Crystal  System  Method  Remark  E_final − [E(isolated neutral passivated site) + E(HF, gas)] [eV]
C₃≡Si• centre near the nitrided SiO2/4H-SiC interfaces on the polar faces  0.7 Å into the 4H-SiC from interface 1, the Si face, (0001), of 4H-SiC against nitrided SiO2, total charge 0, reaction: Si-H + HF → Si-F + H2  r2SCAN+rVV10  one path at one site in one model; the products have a lower arrangement; not checked against measurements  -1.25